At the transition-state theory on optB88-vdW//r²SCAN+rVV10 level, the reaction Mo(MeCp)(CO)2(NO) → O* + C8H7MoNO2* (Mo(MeCp)(CO)2(NO) = dicarbonyl(methylcyclopentadienyl)(nitrosyl)molybdenum) at a full inhibitor layer of aniline (bound by aniline → C6H6N* + ½ H2; 4.5 per nm²), less one molecule per cell, on clean (100) surface of TiN (A = 1.78 nm², P = 10 Pa) (remark: not checked against measurements; from a constrained structure, not a true saddle; the top may be a constrained point on the way into the layer; with estimated vibrations) shows a log10 of the reactive uptake coefficient at 250 °C of -3.6.